DFT results

Task: estimate the DFT (r2SCAN) result for SrSc3As3 [Pnma].
Answer: total magnetic moment per atom 0.00 μB/atom

Q: What does DFT (r2SCAN) give for Cu2RhTi2Ge2Si2 [Cmcm, #63]?
A: The formation energy per atom is -0.38 eV/atom.

Q: What does DFT (r2SCAN) give for Zr5Ge3 [P63/mcm, #193]?
A: The total magnetic moment per atom is 0.00 μB/atom.

Q: What does DFT (r2SCAN) give for HfNa2SiO5 [P21/c, #14] (NSP calculation)?
A: The V/N is 12.4 Å³/atom.

Q: What does r²SCAN+U give for AlInNi2O5 [C2, #5]?
A: The V/N is 10.4 Å³/atom.

Task: estimate the DFT (r2SCAN) result for Zn2ScGe3 [P6/mmm, #191].
Answer: mass density 6.26 g/cm3, E_compound − E_competing phases 272 meV/atom, E_coh 3.15 eV/atom and density of states at the Fermi level 0.42 per eV per atom

Task: estimate the r²SCAN+rVV10 result for AlCu3P2 [P42/mcm, #132].
Answer: total magnetic moment per atom 0.00 μB/atom

Task: estimate the hybrid DFT (HSE06) result for SrSi2B2O8 [Pnma, #62].
Answer: calculated VBM–CBM gap 7.46 eV

Task: estimate the DFT (r2SCAN) result for Ga2Mn3CrHf6N2 [Imma, #74].
Answer: mass density 11.23 g/cm3, E_compound − E_competing phases 13 meV/atom, E_coh 5.57 eV/atom and density of states at the Fermi level 0.48 per eV per atom

Q: What does r²SCAN+rVV10 give for Ag2CuP [I4/mmm, #139]?
A: The mass density is 7.32 g/cm3, the E_compound − E_competing phases is 368 meV/atom, the E_coh is 3.21 eV/atom and the density of states at the Fermi level is 0.40 per eV per atom.

Task: estimate the DFT (r2SCAN) result for Sr2Ca2NiMnNb2O12 [Cc] (remark: not an altermagnet).
Answer: transport spin polarization for the optimal current direction 0.00 %, largest altermagnetic band splitting 0.00 eV and average altermagnetic spin splitting 0.000 eV

Q: What does DFT (r2SCAN) give for Li3O [Pm-3m]?
A: The maximum local magnetic moment is 0.14 μB, the magnetization is 0.18 T and the magnitude of the spin polarization at the Fermi level is 34 %.

Q: What does r²SCAN+rVV10 give for TaSc2MgS6 [Imm2, #44]?
A: The mass density is 3.81 g/cm3, the E_compound − E_competing phases is 61 meV/atom and the E_coh is 5.46 eV/atom.

Task: estimate the DFT (r2SCAN) result for the (20-21) facet of Ga3Ni2Mn [P-3m1, #164].
Answer: γ_surf 1.29 J/m^2

Q: What does DFT (r2SCAN) give for perovskite CoSrO3?
A: The B0 is 158 GPa.

Task: estimate the DFT (r2SCAN) result for VMgO2 [R-3m, #166].
Answer: net magnetization after relaxing the spin orientations 0.00 T and net magnetisation per magnetic atom with non-collinear spins allowed 0.00 μB

Q: What does a learned potential, on a structure that the potential relaxed and DFT didn't give for Nb2TiO4 [Pbcn, #60]?
A: The mean atomic volume of the structure optimised with a machine-learned potential and not with DFT is 11.23 Å³/atom, the MLFF formation energy E_form of the MLFF-optimised structure without DFT re-optimisation is -2.528 eV/atom and the MLIP energy above competing phases (MLIP-relaxed structure, no DFT relaxation) is 168 meV/atom.

Task: estimate the r²SCAN+rVV10 result for Ag2TaNbTe5 [C2/m].
Answer: formation energy per atom -0.30 eV/atom

Task: estimate the DFT (r2SCAN) result for FeGe2As [R3m].
Answer: maximum local magnetic moment 3.27 μB, magnetization 0.00 T, magnitude of the spin polarization at the Fermi level 0.00 % and magnetic energy difference ΔE = E_other − EFM (lowest-energy other order) -191 meV per magnetic atom

Q: What does DFT (r2SCAN) give for the (-111) facet of Ta17CrN9 [P1, #1]?
A: The γ_surf is 3.03 J/m^2.

Q: What does DFT (r2SCAN) give for Ir2Os6NbTa [C2, #5]?
A: The total magnetic moment per atom is 0.00 μB/atom.

Q: What does AFQMC on the volume (with the RPA's size correction) give for BiInBa [P3m1, #156]?
A: The B_AFQMC is 29 GPa, the AFQMC equilibrium volume is 36.99 Å³/atom and the volume correction ΔV/V from AFQMC is -0.4 %.

Task: estimate the DFT (r2SCAN) result for Co4Mn4C [I4/mmm, #139].
Answer: maximum local magnetic moment 3.62 μB, magnetization 2.07 T, magnitude of the spin polarization at the Fermi level 62 % and magnetic energy difference ΔE = E_other − EFM (lowest-energy other order) 183.9 meV per magnetic atom

Q: What does DFT (r2SCAN) give for Sr6C [C2/m, #12] (remark: the magnetic order is undecided)?
A: The total magnetic moment per atom is 0.06 μB/atom.